First-principles data

When MgSnTeO6 (P-31c) (at 600 K) is calculated with r²SCAN, the cutoff frequency for 50% of the phonon heat transport is 95 1/cm and the cutoff frequency for 90% of the phonon heat transport is 225 1/cm.
When Mg₂ZnSe₂S (Cmc2₁) (temp. 300 K) is calculated with r²SCAN, the cutoff frequency for 50% of the phonon heat transport is 43 1/cm and the cutoff frequency for 90% of the phonon heat transport is 94 1/cm.
When MgV₂O₄ (I4₁/a) (temp. 300 K) is calculated with r2SCAN+U, the cutoff frequency for 50% of the phonon heat transport is 91 1/cm and the cutoff frequency for 90% of the phonon heat transport is 191 1/cm.
When Sc2VMoO6 (R3) (at 300 K) is calculated with r2SCAN+U, the cutoff frequency for 50% of the phonon heat transport is 84 1/cm and the cutoff frequency for 90% of the phonon heat transport is 227 1/cm.